| crystal | symmetry | case | functional | remark | result |
|---|---|---|---|---|---|
| the reaction RhO(chd)* → Rh(chd)* + O* on Rh(100) | - | chd: 1,3-cyclohexadiene | rev-vdW-DF2 | this method missed its lab check | transition-state energy relative to the adsorbed reactant 0.21 eV |
| amorphous SiO2 with 4.1 OH per nm² | - | reaction O-H* + O-AlBr2* → (O)2AlBr* + HBr (later ligand exchange; following O-H* + AlBr3 → O-AlBr2* + HBr; the grafted Al is bonded to one O and one OH of the surface), 1.45 nm² cell | ωB97M-V//r2SCAN+rVV10 | not checked against measurements; one patch of a glass that a learned potential made; other bonds change too | energy of reaction to the separated products 1.77 eV; reaction energy with products still adsorbed 1.05 eV; energy required to desorb the gaseous product 0.72 eV |
| bare monoclinic WO3(001) | - | ordered monolayer of the phosphonic acid C11H26NO3P (R-PO(OH)2 → RPO3H* + H*, R = 11-aminoundecyl, H* on a surface anion), 1.84 molecules per nm², 1 per cell | optB88-vdW on rev-vdW-DF2 geometries | not checked against measurements; protons moved, so the layer isn't quite the equation's product | grafting energy per molecule from the vapour onto the ungrafted surface (favourable when negative) -3.31 eV |
| monoclinic hafnia | P2_1/c, monoclinic | interstitial Cu atom complexed with a Sr-on-Hf substitution, in its lowest form at each charge | HSE | the supercell may bias an open shell's anisotropy; not checked against measurements | thermodynamic transition level ε(0/-1) relative to the valence band maximum at a hydrostatic volumetric strain of -1.5% 2.880 eV; thermodynamic transition level ε(0/-1) relative to the valence band maximum at a hydrostatic volumetric strain of +1.5% 2.986 eV; Fermi level above EV at which the stable charge state changes between 0 and -1, with -2% biaxial strain in the (001) plane 2.992 eV; Fermi level above EV at which the stable charge state changes between 0 and -1, with +2% biaxial strain in the (001) plane 2.894 eV; CTL (0/-1) referenced to the valence band edge at -1% strain, uniaxial loading along [100] 2.891 eV; CTL (0/-1) referenced to the valence band edge at +1% strain, uniaxial loading along [100] 2.979 eV |
| GaAs | F-43m | Be on Ga's site at the As core of the perfect 60° dislocation, Burgers vector 1/2⟨110⟩, line along ⟨110⟩, glide plane (111), core structure: glide set, with a 5/7 ring and a single period, one defect per 16.0 Å of line | r²SCAN | - | nearest-neighbor distance of Be at the dislocation core, charge state -1 2.19 Å; Löwdin Q(Be), core site, charge state -1 1.38 e; core-centre distance of the minimum-energy site, charge -1 3.5 Å; Voronoi excess volume, before segregation, of its most favourable core site at charge -1 -5.0 % |
| amorphous Ga-Zn oxide (Ga:Zn = 1:1) | - | Ga atom (bonded to 4 O at 1.80 to 1.88 Å) (the higher in coupling of 2 such), defect-free, quenched sample 7 | LAK on r2SCAN geometries | such values missed their lab check; a learned potential made the glass | ⁷¹Ga NMR quadrupolar coupling parameter C_Q 12.7 MHz |
| amorphous In-Ga-Zn oxide (In:Ga:Zn = 10:1:1) | - | O atom (bonded to 4 In; 3.47 Å from the defect) at interstitial H (charge +1; as a hydroxyl; nearest metals In at 2.7 Å, In at 2.7 Å, In at 2.7 Å, In at 3.2 Å and In at 3.2 Å) | HSE06 on r2SCAN geometries | such values missed their lab check; a learned potential made the glass; the structure isn't a minimum in HSE06 | ¹⁷O QCC (C_Q) 2.16 MHz |
| hydroxylated (-111) surface of monoclinic ZrO2 (2.3 terminal OH/nm², 2.3 bridging OH/nm², 2.3 H2O/nm²) | - | N atom (in C9H24HfN3; bonded to 2 C and Hf; one of 2 alike) of the adsorbed product of the step O-H* + Hf(NEtMe)4 → O-Hf(NEtMe)3* + HNEtMe, coverage 0.75 per nm² | r2SCAN ΔSCF on r2SCAN+rVV10 geometries | not checked against measurements; the product may have lower forms | N 1s core-level shift relative to N bonded to 2 C and one Hf in gas-phase Hf(NEtMe)4 -0.75 eV; initial-state contribution to the N 1s core-level shift relative to N bonded to 2 C and Hf in gas-phase Hf(NEtMe)4 0.09 eV; final-state component of ΔBE(N 1s) vs. N bound to 2 C and Hf in Hf(NEtMe)4(g) -0.84 eV |
| SiC | P63mc | wurtzite structure, in shear on (0001) along [1-100], other stresses relaxed | RPBE | the same calculation in r2SCAN missed its lab check | ideal shear strength (ISS) taken as the first peak in true stress 32.2 GPa |
| the aqueous cleavage of the Si-O bond of SiH(OSiH3)2-OSiH3 (a cluster model of hydrogen silsesquioxane) by HF2⁻ | - | 3 further explicit waters, etchant at 1 mol/L, associative path | PBE0-D3(BJ)/SMD//B3LYP-D4 | this method missed its lab check; no saddle was found, so a constrained structure stands in for it | G_rel of the 1st TS (forming Si–F bond, 25 °C, zero at separated reactants) 51.1 kJ/mol |
| a single Re adatom on bare GaN(10-10) | - | - | transition-state theory on rev-vdW-DF2 with r2SCAN+rVV10's prefactor | the same calculation in r2SCAN+rVV10 missed its lab check on barriers; the adatom is metastable, as it's lower once it enters or rearranges the surface; assumes that the spin changes freely along the path | site-to-site jump frequency per path along the easiest direction at 25 °C 1.2e-06 s⁻¹; site-to-site jump frequency per path along the easiest direction at 100 °C 0.0071 s⁻¹; site-to-site jump frequency per path along the easiest direction at 250 °C 140 s⁻¹; site-to-site jump frequency per path along the easiest direction at 400 °C 34000 s⁻¹ |
| AlP (aluminium phosphide) | F-43m, cubic | (110) slab, 19.4 Å slab, relaxed in the 1×1 cell, cut between atomic planes 1.94 Å apart, with Al and P outermost on both sides | r²SCAN | may be a surface state | ionization energy from the highest occupied level 5.95 eV |
| a Ga dangling bond (backed by three N) with added SH near the interface of SiO2 on the polar faces of Al0.25Ga0.75N | - | 0.6 Å into the Al0.25Ga0.75N from interface 1, the metal face, (0001), of Al0.25Ga0.75N against SiO2 | TASK | one site in one model; shallow levels aren't counted; a lower structure may be missing; the passivant also bonds to other atoms; the passivant doesn't stay bonded at the defect; the defect moves or rebonds away from this site; a nearby site is lower; a lower state of another sort isn't counted; its depth differs with its charge | q(EF = E_VBM), Al0.25Ga0.75N 2 e; stable charge state at the CBM of Al0.25Ga0.75N 0.00 e |
| aqueous H2O2 oxidation of the Si-C bond in a Si(OSiH3)(OH)2-CH3 cluster representing low-k SiCOH | - | 3 further explicit waters, etchant at 1 mol/L, multistep oxidation | r2SCAN-D4/SMD//B3LYP-D4 | this method missed its lab check; the change with temperature is unreliable | log10(k_Eyring/s⁻¹) per bond at 80 °C with 1 mol/L etchant -5.6 |
| amorphous InGaZnO4 surface model (OH coverage = 6.9 nm⁻²) | - | band of the skeletal bend at N bonded to two C and Si (mixed with the torsion of CH3 bonded to C; skeletal bend at CH2 bonded to C and N; the lower in wavenumber of 2 such; one mode per cell) at the reacting site before the step O-H* + O-SiH2(NEt2)* → (O)2SiH2* + HNEt2 (earlier: SiH2(NEt2)2 binds at O-H and loses NEt2 as HNEt2), 1.2 nm² cell | GGA-PBEsol | not checked against measurements; one small patch, and a learned potential made the glass | infrared band strength per cell for out-of-plane polarisation 0.0 km/mol |
| bare Si(111), with adatoms and rest atoms (2×2) | - | etch step CH3F(g) → CH3 (on 1 Si) + F (on 1 Si) (CH3F breaking its C-F bond), 1.54 nm² cell | RPBE//r2SCAN+rVV10 | not checked against measurements | activation barrier relative to the adsorbed state 0.71 eV; apparent activation barrier relative to the separated reactants 0.79 eV; energy barrier for the back reaction 4.05 eV; overall activation energy, taken as the largest climb from any state to a later one 0.79 eV |
| TiC (titanium monocarbide) | Fm-3m, cubic | vacancy-assisted Sn migration, on C's site, paired with a vacancy of C | r²SCAN | - | magnetic moment of Sn in the lowest-energy state 0 μB; defect-induced volume change upon relaxation, lowest-energy state 19.4 Å3; nearest tin-titanium separation in the lowest-energy state 2.45 Å; nearest tin-carbon separation in the lowest-energy state 3.06 Å |
| amorphous In-Ga-Zn-O (In:Ga:Zn = 2:1:3) | - | interstitial H (charge +1) | r²SCAN | not checked against measurements; a learned potential made the glass; with the core hole its sign may differ; some sites include a lasting rearrangement of the glass | 1σ of the initial-state O 1s ΔBE across 29 sites (mean over non-OH O within 4 Å of the defect, vs. the same atoms without the defect) 0.07 eV |
| A-type lanthana | - | interstitial H atom complexed with an Al-on-La substitution, charge 0, spin 1/2, about C1 symmetry | DD-PBE0 on HSE06 geometries | this charge is never the stable one; the cell is far too small for this state | total net spin on aluminum atoms 0.00 electrons; total net spin on hydrogen atoms 0.00 electrons; total net spin on lanthanum atoms 0.55 electrons; total net spin on oxygen atoms 0.45 electrons |
| gas-phase abstraction Pt(MeCp)(CH3)3 + CF3 → Pt(MeCp)(CH2)(CH3)2 + CHF3 | - | - | ωB97X-D3(BJ) | - | ΔS_rxn at 298 K and 1 bar 0.0 J/(mol K); vibrational zero-point term in ΔrH -2.1 kJ/mol |
| amorphous In-Ga-Zn-O (In:Ga:Zn = 1:3:6) | - | O atom (bonded to 2 In and 2 Zn; 2.59 Å from the defect) at an O vacancy holding one H (charge -1; as H on metal; the missing O was bonded to 1 Ga and 3 Zn; nearest metals Ga at 1.8 Å, Zn at 2.0 Å, Zn at 2.0 Å, Zn at 2.6 Å and In at 3.3 Å) | r²SCAN | not checked against measurements; a learned potential made the glass; it may ionize in a larger cell; metals trap two of the electrons, and in HSE06 such forms are almost never as stable as charge +1; without the cell's charged background, about 0.2 eV higher per unit of positive charge; with the core hole its sign may differ | initial-state O 1s core-level shift (CLS) from the mean O binding energy in the defect-free film -0.36 eV; initial-state chemical shift of the O 1s XPS binding energy from the same atom's defect-free value -0.28 eV |
| Ru(0001) (clean) | - | band of the antisymmetric C-H stretch of CH3 bonded to C (4 modes per cell) at the reacting site after the step ZnEt* → Zn* + Et* (earlier: ZnEt2 dissociates at its bond to Et), 1.0 nm² cell | rev-vdW-DF2 | not checked against measurements; the product may have lower forms | infrared band strength per cell for out-of-plane polarisation 5.9 km/mol |
| Sn_Ti-doped cubic SrTiO3 (Pm-3m) at 6.25% Ti-site occupancy (1.0×10^21 cm^-3) | - | periodic array of neutral dopants, at the undoped r2SCAN lattice, no spin-orbit coupling | LAK on r2SCAN geometries | not checked against measurements; forms that distort the whole host were lower | number of free carriers per dopant atom in the host bands 0.00 |
| B- and P-doped silica glass with B:P:Si = 3:2:14 (simulated as Si28B6P4O75) | - | reaction P-O + HBr → P-Br + H-O of one molecule with one P-O bond, at one 1.56 Å bond picked as typical, with the attacked P bonded to 4 O, and the leaving O to 1 P and 1 Si at an angle of 138° to the bond, in the product | r2SCAN+rVV10 | the glass is a bond-switching model | Bader charge on the attacked P atom 3.32 e; QTAIM charge of the leaving O atom -1.49 e; q_Bader(Br of the molecule) -0.33 e; net atomic charge of the transferred H from Bader analysis 0.68 e |